Relaxed structures from a DFT study of these cases:
- an O vacancy with 2 Y in place of 2 Hf beside it near the interface of monoclinic HfO2(001) on amorphous SiO2
- an O vacancy near the interface of monoclinic HfO2(001) on amorphous SiO2

They can include metastable forms and reference structures, such as a clean host or a free molecule. Learned potentials proposed many of the starting structures, and made any amorphous part.

A periodic cell (Hf48O177Si39Y2, charge -2), relaxed in r2SCAN:
266
Lattice="11.4649 0 0 0.1224 11.5557 0 0 0 26.6217" pbc="T T T"
O 10.526 1.789 0.108
O 0.536 4.052 0.061
O 2.892 8.618 0.08
O 7.953 8.81 0.123
O 3.472 11.292 0.082
O 1.184 6.704 0.197
O 6.183 4.152 0.282
O 2.778 2.273 0.471
O 9.649 5.278 0.522
O 0.597 9.281 0.501
O 7.464 0.221 0.62
O 5.483 7.011 0.729
Hf 5.682 11.376 0.734
Hf 3.582 6.768 0.962
Hf 10.011 8.986 0.998
Hf 0.801 2.197 1.242
Hf 7.778 4.463 1.25
Hf 9.133 0.751 1.417
Hf 4.749 3.176 1.379
Hf 0.155 5.556 1.605
Hf 2.417 10.057 1.563
O 3.645 4.889 1.742
Hf 6.844 7.952 1.71
O 1.22 0.281 1.774
O 8.331 2.655 1.801
O 5.892 9.699 1.903
O 10.664 7.333 2.015
O 5.486 1.415 2.336
O 10.145 10.65 2.392
O 0.927 3.74 2.543
O 7.758 6.129 2.462
O 3.307 8.31 2.564
O 10.838 1.704 2.747
O 8.638 8.625 2.738
O 3.889 10.918 2.749
O 6.3 3.978 2.803
O 1.691 6.225 2.852
O 3.522 2.806 3.152
O 10.335 5.08 3.211
O 8.156 0.523 3.278
O 1.256 9.684 3.263
O 5.885 7.535 3.497
Hf 7.171 2.271 3.695
Hf 2.642 4.574 3.724
Hf 9.529 6.939 3.744
Hf 0.351 11.52 3.679
Hf 4.852 9.318 3.781
Hf 3.98 1.023 4.001
Hf 8.681 10.272 4.131
Hf 10.898 3.329 4.177
Hf 6.328 5.643 4.195
Hf 1.803 7.896 4.177
O 1.958 0.694 4.416
O 8.893 2.99 4.498
O 4.339 5.316 4.502
O 6.671 9.988 4.461
O 11.261 7.479 4.621
O 5.87 1.274 4.992
O 1.339 3.613 5.092
O 8.235 5.912 5.097
O 10.572 10.529 5.053
O 3.67 8.221 5.174
O 6.64 3.735 5.342
O 4.384 10.701 5.349
O 11.196 1.448 5.351
O 8.998 8.365 5.388
O 2.105 6.053 5.472
O 3.588 2.072 5.763
O 10.528 4.409 5.923
O 1.382 8.98 5.92
O 8.295 11.284 5.916
O 5.973 6.537 6.06
Hf 1.635 1.678 6.316
Hf 8.512 4.014 6.342
Hf 6.282 10.947 6.326
Hf 10.89 8.579 6.406
Hf 3.95 6.266 6.464
Hf 9.922 0.391 6.747
Hf 5.312 2.664 6.681
Hf 0.82 5.006 6.849
Hf 7.717 7.33 6.797
Hf 3.134 9.608 6.806
O 9.041 2.239 7.146
O 6.748 9.112 7.076
O 2.213 11.426 7.136
O 4.388 4.443 7.169
O 11.459 6.875 7.373
O 6.286 1.036 7.606
O 1.626 3.273 7.688
O 8.604 5.626 7.728
O 10.896 10.237 7.665
O 4.003 7.89 7.778
O 7.013 3.601 7.928
O 4.8 10.488 7.945
O 0.109 1.204 7.96
O 9.387 8.141 8.051
O 2.48 5.789 8.154
O 4.118 2.203 8.289
O 8.825 0.065 8.508
O 1.987 9.205 8.543
O 11.081 4.634 8.554
O 6.704 7.036 8.644
Hf 7.839 1.865 8.909
Hf 5.697 8.814 8.936
Hf 1.13 11.083 8.975
Hf 3.442 3.957 9.088
Hf 10.254 6.451 9.109
Hf 0.042 2.817 9.359
Hf 7.137 5.176 9.357
Hf 9.379 9.832 9.372
Hf 4.636 0.547 9.5
Hf 2.487 7.439 9.52
O 7.434 9.511 9.71
O 5.13 4.974 9.755
O 2.72 0.062 9.92
O 9.541 2.358 9.909
O 0.544 6.666 10.25
O 11.266 10.098 10.243
O 6.612 0.877 10.263
O 1.818 3.328 10.267
O 8.976 5.337 10.32
O 4.401 7.745 10.353
O 0.417 1.007 10.536
O 7.239 3.343 10.497
O 5.221 10.141 10.479
O 4.256 2.483 10.644
O 9.736 7.912 10.742
O 2.931 5.612 10.826
O 1.986 8.741 11.118
O 8.971 10.969 11.139
O 11.056 3.852 11.19
O 6.822 6.199 11.396
Hf 4.845 6 11.524
Hf 9.035 3.601 11.568
Hf 6.982 10.567 11.595
Y 2.439 1.52 11.682
Hf 10.621 0.01 11.823
Hf 5.824 2.172 11.833
Hf 1.221 4.835 11.794
Hf 0.108 8.251 11.807
Y 3.863 9.394 11.964
Hf 8.395 7.133 12.356
O 7.494 8.83 12.367
O 4.892 4.271 12.716
O 9.586 1.646 12.822
O 2.426 3.423 12.835
O 1.493 6.889 12.828
O 11.01 9.864 12.761
O 7.143 0.592 12.971
O 7.475 3.015 13.002
O 9.175 4.989 13.046
O 4.068 7.385 13.018
O 0.809 0.646 13.133
O 10.436 7.08 13.21
O 5.407 10.421 13.207
O 4.495 1.428 13.32
O 0.292 4.754 13.548
Si 8.162 1.683 13.625
Si 3.643 3.987 13.735
Si 2.745 6.87 13.837
Si 10.439 5.555 13.904
Si 4.957 0.12 14.179
O 3.086 5.389 14.308
O 1.624 9.967 14.307
O 8.063 6.997 14.364
Si 0.826 11.413 14.515
O 4.033 3.203 15.08
O 3.857 11.083 15.07
O 10.784 11.139 15.094
O 2.448 7.674 15.215
O 8.164 1.723 15.266
O 5.948 0.497 15.405
O 10.292 5.327 15.518
Si 1.624 8.981 15.613
O 8.946 9.2 15.551
O 1.498 0.587 15.751
Si 8.233 7.734 15.755
O 11.53 8.754 15.966
Si 10.333 9.865 16.006
Si 6.864 1.494 16.244
Si 2.895 11.298 16.323
O 6.781 7.883 16.432
Si 4.642 3.615 16.501
O 6.091 2.885 16.624
O 4.732 5.227 16.657
O 2.359 9.825 16.798
Si 10.232 5.866 17.031
O 9.072 6.986 16.967
O 0.179 6.536 17.468
O 10.196 10.387 17.517
O 3.473 0.497 17.557
O 3.559 3.132 17.607
O 4.567 7.762 17.645
O 7.221 0.802 17.673
Si 6.083 8.354 17.784
Si 4.203 6.187 17.852
O 6.328 9.937 17.865
O 2.633 6.04 18.115
O 9.987 4.738 18.222
Si 3.102 1.824 18.411
O 1.519 1.793 18.721
Si 1.194 6.41 18.709
Si 7.024 11.135 18.697
Si 10.043 10.655 19.083
O 5.013 5.658 19.156
O 6.639 7.73 19.194
O 10.744 0.44 19.443
O 8.449 10.762 19.404
O 1.277 7.785 19.539
Si 10.704 4.438 19.676
O 0.645 5.246 19.693
O 3.967 1.822 19.762
O 5.909 11.433 19.831
Si 0.392 1.528 19.857
O 10.725 9.457 19.945
O 11.023 2.895 20.002
Si 6.128 6.435 20.017
O 7.375 5.468 20.309
O 1.812 10.167 20.436
Si 0.716 8.961 20.469
Si 4.816 0.825 20.695
O 9.796 4.918 20.931
O 1.181 1.038 21.212
O 5.413 6.798 21.439
O 5.873 1.701 21.535
Si 8.323 5.046 21.549
O 3.675 0.013 21.554
Si 2.191 11.265 21.584
O 5.22 4.176 21.968
O 0.58 8.48 22.018
O 7.758 3.62 22.144
Si 6.264 3.006 22.383
Si 5.019 5.682 22.546
O 8.285 6.227 22.678
O 1.712 10.61 23.011
O 3.532 5.803 23.1
Si 0.755 9.317 23.398
O 6.002 5.82 23.823
O 6.086 2.487 23.912
O 10.773 9.78 23.923
Si 7.387 6.603 23.997
O 10.133 0.664 24.33
O 7.09 8.156 24.274
O 11.256 2.941 24.424
O 1.709 4.653 24.367
O 8.283 10.376 24.503
O 3.56 1.401 24.574
Si 3.219 5.155 24.568
O 1.347 8.389 24.581
O 10.71 5.459 24.751
Si 9.813 10.726 24.805
Si 4.825 2.412 24.908
O 4.147 3.869 24.919
Si 0.336 4.321 25.079
Si 11.115 1.56 25.21
O 8.155 6.003 25.29
Si 7.272 9.396 25.327
O 1.147 0.988 25.622
O 3.462 6.21 25.702
O 5.942 10.183 25.734
Si 9.695 6.189 25.776
Si 2.774 1.051 25.961
O 10.151 7.698 25.995
Si 1.393 8.187 26.189
O 5.237 1.815 26.369
O 9.991 10.722 26.416

A periodic cell (Hf48O177Si39Y2, charge -2), relaxed in r2SCAN:
266
Lattice="11.4649 0 0 0.1224 11.5557 0 0 0 26.6217" pbc="T T T"
O 10.525 1.795 0.102
O 0.537 4.056 0.055
O 2.892 8.623 0.075
O 7.953 8.815 0.118
O 3.472 11.297 0.077
O 1.185 6.708 0.193
O 6.183 4.157 0.279
O 2.779 2.278 0.468
O 9.65 5.282 0.517
O 0.597 9.285 0.496
O 7.464 0.226 0.613
O 5.484 7.016 0.722
Hf 5.683 11.382 0.727
Hf 3.583 6.773 0.955
Hf 10.011 8.99 0.993
Hf 0.799 2.202 1.237
Hf 7.778 4.468 1.247
Hf 9.133 0.757 1.411
Hf 4.749 3.181 1.375
Hf 0.154 5.561 1.6
Hf 2.416 10.062 1.557
O 3.645 4.895 1.737
Hf 6.843 7.958 1.704
O 1.218 0.285 1.767
O 8.331 2.66 1.797
O 5.891 9.705 1.898
O 10.663 7.337 2.01
O 5.485 1.419 2.332
O 10.144 10.655 2.387
O 0.926 3.745 2.538
O 7.757 6.135 2.458
O 3.306 8.314 2.558
O 10.835 1.709 2.741
O 8.637 8.631 2.734
O 3.887 10.923 2.746
O 6.3 3.983 2.8
O 1.688 6.23 2.849
O 3.524 2.813 3.15
O 10.332 5.084 3.205
O 8.154 0.528 3.273
O 1.254 9.69 3.258
O 5.883 7.54 3.491
Hf 7.17 2.276 3.692
Hf 2.641 4.58 3.72
Hf 9.526 6.943 3.739
Hf 0.349 11.525 3.672
Hf 4.85 9.323 3.775
Hf 3.979 1.029 3.997
Hf 8.679 10.277 4.125
Hf 10.896 3.334 4.172
Hf 6.327 5.649 4.191
Hf 1.801 7.901 4.171
O 1.955 0.706 4.405
O 8.891 2.995 4.495
O 4.338 5.322 4.498
O 6.669 9.992 4.458
O 11.259 7.483 4.615
O 5.869 1.28 4.989
O 10.569 10.535 5.046
O 1.337 3.619 5.086
O 8.234 5.917 5.094
O 3.668 8.227 5.168
O 11.192 1.453 5.344
O 6.639 3.741 5.34
O 4.383 10.707 5.344
O 8.995 8.37 5.384
O 2.104 6.058 5.467
O 3.587 2.075 5.762
O 10.527 4.413 5.92
O 1.379 8.982 5.914
O 8.292 11.291 5.91
O 5.971 6.546 6.056
Hf 1.631 1.685 6.308
Hf 8.51 4.02 6.341
Hf 6.28 10.954 6.322
Hf 10.888 8.583 6.399
Hf 3.949 6.273 6.46
Hf 9.916 0.398 6.74
Hf 5.311 2.671 6.678
Hf 0.819 5.011 6.844
Hf 7.715 7.336 6.795
Hf 3.131 9.614 6.799
O 9.035 2.243 7.144
O 6.748 9.121 7.076
O 2.2 11.428 7.115
O 4.39 4.451 7.166
O 11.457 6.879 7.367
O 6.285 1.041 7.606
O 1.624 3.278 7.681
O 8.602 5.631 7.726
O 10.888 10.243 7.657
O 4.003 7.899 7.773
O 7.013 3.606 7.929
O 4.796 10.497 7.942
O 0.102 1.211 7.951
O 9.387 8.146 8.046
O 2.48 5.796 8.149
O 4.123 2.215 8.288
O 8.818 0.069 8.504
O 11.078 4.639 8.549
O 1.983 9.211 8.533
O 6.702 7.043 8.641
Hf 7.833 1.867 8.911
Hf 5.695 8.823 8.934
Hf 1.121 11.089 8.958
Hf 3.445 3.967 9.087
Hf 10.256 6.457 9.105
Hf 0.044 2.823 9.352
Hf 7.137 5.183 9.356
Hf 9.38 9.836 9.365
Hf 4.627 0.554 9.494
Hf 2.49 7.45 9.516
O 7.436 9.511 9.714
O 5.131 4.982 9.756
O 2.707 0.09 9.875
O 9.539 2.366 9.901
O 0.547 6.671 10.243
O 11.264 10.105 10.235
O 6.596 0.888 10.278
O 1.819 3.339 10.257
O 8.977 5.346 10.322
O 4.402 7.756 10.347
O 0.412 1.014 10.529
O 7.241 3.351 10.497
O 5.228 10.155 10.48
O 4.255 2.486 10.647
O 9.741 7.916 10.736
O 2.935 5.62 10.823
O 1.986 8.751 11.108
O 8.973 10.978 11.13
O 11.06 3.858 11.185
O 6.823 6.209 11.395
Hf 4.845 6.02 11.523
Hf 9.041 3.606 11.564
Hf 6.999 10.557 11.598
Y 2.431 1.515 11.674
Hf 10.622 0.016 11.818
Hf 5.828 2.196 11.837
Hf 1.228 4.838 11.789
Hf 0.112 8.256 11.801
Y 3.856 9.434 11.963
Hf 8.407 7.128 12.353
O 7.521 8.833 12.373
O 4.901 4.276 12.709
O 9.59 1.656 12.818
O 2.434 3.423 12.825
O 1.496 6.898 12.82
O 11.011 9.869 12.754
O 7.155 0.595 12.966
O 7.48 3.023 13.001
O 9.184 4.99 13.045
O 4.069 7.408 13.011
O 0.805 0.652 13.129
O 10.444 7.081 13.206
O 5.434 10.423 13.202
O 4.554 1.453 13.334
O 0.303 4.757 13.545
Si 8.167 1.689 13.623
Si 3.648 3.993 13.725
Si 2.749 6.883 13.827
Si 10.45 5.557 13.902
Si 4.988 0.124 14.173
O 3.095 5.4 14.287
O 1.624 9.969 14.301
O 8.071 6.996 14.361
Si 0.826 11.415 14.509
O 3.857 11.107 15.037
O 4.017 3.212 15.078
O 10.784 11.141 15.087
O 2.449 7.676 15.211
O 8.165 1.729 15.264
O 5.97 0.466 15.417
O 10.304 5.33 15.516
Si 1.633 8.987 15.611
O 8.957 9.198 15.55
O 1.499 0.589 15.744
Si 8.241 7.733 15.752
O 11.542 8.767 15.979
Si 10.339 9.871 16.006
Si 6.869 1.488 16.245
Si 2.908 11.309 16.302
O 6.788 7.884 16.428
Si 4.638 3.616 16.496
O 6.082 2.875 16.612
O 4.738 5.228 16.651
O 2.386 9.832 16.783
Si 10.241 5.868 17.029
O 9.078 6.984 16.965
O 3.489 0.509 17.534
O 0.186 6.541 17.467
O 10.196 10.405 17.513
O 3.559 3.141 17.609
O 4.575 7.763 17.64
O 7.23 0.808 17.679
Si 4.211 6.189 17.847
Si 6.09 8.357 17.779
O 6.338 9.94 17.861
O 2.64 6.042 18.11
O 9.997 4.739 18.22
Si 3.108 1.824 18.402
O 1.526 1.781 18.715
Si 1.203 6.414 18.706
Si 7.031 11.136 18.697
O 5.021 5.659 19.15
Si 10.048 10.659 19.082
O 6.646 7.733 19.19
O 8.455 10.761 19.407
O 10.747 0.442 19.451
O 1.291 7.79 19.536
Si 10.713 4.442 19.674
O 0.651 5.254 19.693
O 3.974 1.816 19.753
O 5.915 11.428 19.831
Si 0.4 1.528 19.856
O 10.734 9.455 19.933
O 11.037 2.899 19.997
Si 6.134 6.437 20.012
O 7.381 5.47 20.305
O 1.818 10.173 20.433
Si 0.724 8.964 20.463
Si 4.822 0.824 20.691
O 9.802 4.917 20.928
O 1.19 1.043 21.212
O 5.418 6.8 21.433
O 5.879 1.705 21.528
Si 8.328 5.048 21.545
O 3.682 0.016 21.554
Si 2.197 11.268 21.583
O 5.223 4.179 21.962
O 0.584 8.485 22.012
O 7.761 3.623 22.142
Si 6.267 3.008 22.377
Si 5.022 5.685 22.54
O 8.289 6.23 22.674
O 1.717 10.613 23.009
O 3.535 5.806 23.093
Si 0.757 9.321 23.393
O 6.005 5.822 23.817
O 6.086 2.49 23.906
O 10.775 9.785 23.918
Si 7.389 6.607 23.991
O 10.134 0.668 24.325
O 7.091 8.159 24.269
O 11.256 2.946 24.418
O 1.71 4.658 24.361
O 8.285 10.379 24.497
O 3.56 1.407 24.57
Si 3.22 5.16 24.561
O 1.347 8.391 24.576
O 10.711 5.464 24.747
Si 9.814 10.73 24.799
Si 4.826 2.417 24.903
O 4.148 3.874 24.913
Si 0.336 4.326 25.073
Si 11.114 1.565 25.204
O 8.155 6.007 25.286
Si 7.273 9.4 25.322
O 1.147 0.994 25.617
O 3.463 6.215 25.696
O 5.943 10.187 25.728
Si 9.696 6.194 25.772
Si 2.773 1.057 25.957
O 10.151 7.703 25.991
Si 1.393 8.191 26.184
O 5.237 1.82 26.364
O 9.992 10.726 26.41

A periodic cell (Hf48O177Si39Y2, charge -1, net moment 1 μB), relaxed in r2SCAN:
266
Lattice="11.4649 0 0 0.1224 11.5557 0 0 0 26.6217" pbc="T T T"
O 0.526 4.068 0.04
O 10.493 1.818 0.089
O 2.874 8.632 0.081
O 7.935 8.83 0.106
O 3.449 11.309 0.071
O 1.161 6.718 0.193
O 6.152 4.159 0.286
O 2.77 2.285 0.492
O 9.647 5.288 0.521
O 0.582 9.301 0.501
O 7.447 0.243 0.606
O 5.448 7.013 0.742
Hf 5.671 11.397 0.7
Hf 3.541 6.774 0.962
Hf 9.991 9.008 0.978
Hf 0.776 2.222 1.216
Hf 7.757 4.482 1.233
Hf 9.115 0.778 1.396
Hf 4.73 3.188 1.385
Hf 2.405 10.089 1.543
Hf 0.131 5.572 1.583
O 3.613 4.887 1.737
Hf 6.821 7.974 1.678
O 1.19 0.304 1.756
O 8.309 2.677 1.789
O 5.865 9.722 1.884
O 10.631 7.346 1.991
O 5.474 1.434 2.349
O 7.745 6.155 2.446
O 10.126 10.679 2.381
O 0.914 3.761 2.531
O 3.291 8.347 2.554
O 10.811 1.735 2.724
O 8.614 8.657 2.719
O 6.293 4.008 2.807
O 1.686 6.263 2.805
O 3.866 10.96 2.752
O 3.548 2.846 3.218
O 10.327 5.107 3.217
O 8.136 0.548 3.269
O 1.244 9.727 3.253
O 5.884 7.571 3.484
Hf 0.333 11.551 3.649
Hf 7.143 2.288 3.687
Hf 2.622 4.611 3.701
Hf 9.497 6.964 3.715
Hf 4.837 9.345 3.746
Hf 3.972 1.044 4.025
Hf 1.774 7.925 4.128
Hf 8.665 10.295 4.1
Hf 10.864 3.345 4.151
Hf 6.318 5.678 4.172
O 1.937 0.772 4.39
O 8.857 3.028 4.486
O 4.322 5.387 4.459
O 6.655 10.013 4.454
O 11.231 7.538 4.559
O 5.867 1.308 5.022
O 10.549 10.549 5.028
O 1.315 3.629 5.083
O 8.221 5.926 5.094
O 3.648 8.245 5.145
O 11.153 1.464 5.32
O 4.372 10.722 5.33
O 6.602 3.773 5.369
O 2.068 6.074 5.408
O 8.962 8.385 5.371
O 3.594 2.03 5.886
O 10.499 4.384 5.934
O 1.361 8.974 5.894
O 8.278 11.301 5.91
O 5.957 6.59 6.039
Hf 1.591 1.718 6.287
Hf 8.481 4.043 6.338
Hf 6.275 10.955 6.301
Hf 3.926 6.353 6.387
Hf 10.86 8.607 6.353
Hf 9.905 0.409 6.709
Hf 5.309 2.737 6.72
Hf 3.107 9.639 6.75
Hf 0.779 5.045 6.789
Hf 7.696 7.352 6.791
O 2.143 11.434 7.038
O 8.976 2.231 7.117
O 4.36 4.521 7.11
O 6.746 9.14 7.109
O 11.343 6.852 7.243
O 10.873 10.268 7.624
O 6.208 1.036 7.655
O 1.653 3.332 7.684
O 8.57 5.646 7.732
O 4.008 7.951 7.748
O 0.104 1.272 7.925
O 4.783 10.502 7.907
O 7.016 3.616 7.97
O 2.444 5.899 8.048
O 9.366 8.173 8.043
O 8.815 0.072 8.508
O 4.263 2.42 8.523
O 1.967 9.253 8.475
O 11.133 4.673 8.582
O 6.675 7.047 8.657
Hf 7.901 1.873 8.908
Hf 1.098 11.098 8.897
Hf 3.336 4.207 8.983
Hf 5.663 8.826 8.964
Hf 10.24 6.486 9.073
Hf 4.703 0.575 9.317
Hf 0.157 2.864 9.36
Hf 7.115 5.212 9.393
Hf 9.369 9.828 9.353
Hf 2.473 7.554 9.484
O 2.738 0.117 9.68
O 5.112 4.932 9.798
O 7.413 9.482 9.769
O 9.615 2.436 9.857
O 0.519 6.973 9.984
O 11.237 10.089 10.185
O 6.64 0.858 10.269
O 1.993 3.232 10.265
O 8.983 5.338 10.33
O 4.421 7.742 10.346
O 0.391 0.966 10.496
O 7.316 3.331 10.525
O 5.201 10.28 10.493
O 2.872 5.606 10.679
O 9.682 7.881 10.776
O 4.383 1.643 11.038
O 1.998 8.787 11.082
O 8.966 10.954 11.138
O 11.232 3.848 11.241
O 6.766 6.195 11.456
Y 2.313 1.219 11.633
Hf 9.197 3.643 11.56
Hf 4.762 5.991 11.582
Hf 7.038 10.506 11.611
Hf 0.117 8.202 11.74
Hf 6.117 2.239 11.814
Hf 10.75 11.517 11.812
Hf 1.505 4.605 11.993
Y 3.795 9.538 12.008
O 5.077 4.006 12.437
Hf 8.396 7.095 12.408
O 7.5 8.825 12.471
O 1.511 6.813 12.647
O 11.031 9.814 12.704
O 9.682 1.637 12.822
O 7.229 0.702 12.904
O 2.535 3.037 12.875
O 7.667 3.101 13.049
O 9.337 5.009 13.025
O 4.075 7.543 13.012
O 5.395 10.755 13.076
O 0.728 0.542 13.181
O 10.496 7.107 13.276
O 3.306 5.258 13.395
Si 3.95 3.493 13.539
Si 8.283 1.724 13.648
O 4.81 1.842 13.564
O 0.431 4.747 13.648
Si 2.78 6.787 13.643
Si 10.565 5.575 13.936
Si 4.997 0.32 14.204
O 1.668 9.759 14.229
O 8.012 6.872 14.387
Si 0.771 11.166 14.474
O 3.762 11.41 14.926
O 10.723 10.888 15.026
O 3.948 3.557 15.128
O 2.401 7.359 15.119
O 8.205 1.697 15.281
O 6.026 0.388 15.445
O 10.356 5.313 15.535
Si 1.752 8.782 15.549
O 9.053 8.931 15.636
O 1.338 0.273 15.815
Si 8.197 7.553 15.813
O 0.23 8.677 16.073
Si 10.401 9.679 16.058
Si 6.899 1.464 16.258
Si 2.892 11.213 16.261
O 6.748 7.85 16.448
O 6.078 2.852 16.526
Si 4.663 3.66 16.543
O 2.691 9.62 16.586
O 4.818 5.244 16.823
O 8.921 6.718 17.034
Si 10.202 5.739 17.08
O 3.407 0.413 17.527
O 10.232 10.29 17.528
O 3.591 3.059 17.592
O 0.079 6.51 17.566
O 7.228 0.815 17.708
O 4.554 7.774 17.711
Si 6.08 8.348 17.811
O 6.358 9.93 17.863
Si 4.179 6.211 17.957
O 2.592 6.031 18.085
O 10.023 4.566 18.23
Si 3.096 1.756 18.386
O 1.518 1.788 18.712
Si 1.163 6.359 18.745
Si 7.053 11.117 18.713
Si 10.076 10.603 19.086
O 6.643 7.73 19.22
O 4.911 5.728 19.318
O 10.785 0.387 19.419
O 8.484 10.738 19.396
O 1.284 7.723 19.587
O 3.971 1.726 19.726
Si 10.716 4.353 19.711
O 0.656 5.167 19.716
Si 0.416 1.478 19.865
O 5.956 11.395 19.866
O 10.741 9.414 19.968
O 11.033 2.824 20.086
Si 6.123 6.466 20.085
O 7.358 5.465 20.321
Si 0.727 8.914 20.497
O 1.839 10.105 20.452
Si 4.83 0.781 20.7
O 9.784 4.886 20.925
O 1.221 0.983 21.202
O 5.844 1.713 21.529
O 5.484 6.848 21.535
Si 8.314 5.026 21.551
Si 2.22 11.213 21.59
O 3.827 11.516 21.568
O 5.221 4.202 21.983
O 0.573 8.45 22.045
O 7.748 3.599 22.14
Si 6.247 3.009 22.38
Si 5.031 5.7 22.587
O 8.278 6.195 22.696
O 1.725 10.584 23.021
O 3.534 5.83 23.11
Si 0.75 9.308 23.406
O 6.066 2.49 23.911
O 5.996 5.801 23.881
O 10.773 9.792 23.928
Si 7.38 6.595 24.008
O 10.124 0.678 24.312
O 1.694 4.67 24.346
O 7.088 8.156 24.262
O 11.231 2.965 24.402
O 8.275 10.388 24.484
O 3.537 1.421 24.575
Si 3.201 5.17 24.565
O 1.334 8.38 24.588
O 10.695 5.482 24.743
Si 9.803 10.742 24.79
Si 4.806 2.428 24.905
O 4.125 3.882 24.925
Si 0.32 4.341 25.056
Si 11.09 1.588 25.192
O 8.139 6.016 25.319
Si 7.262 9.407 25.301
O 1.126 1.039 25.635
O 3.434 6.216 25.712
O 5.933 10.196 25.715
Si 9.687 6.206 25.776
Si 2.756 1.078 25.962
O 10.137 7.718 25.988
Si 1.374 8.201 26.191
O 5.215 1.825 26.369
O 9.973 10.746 26.404
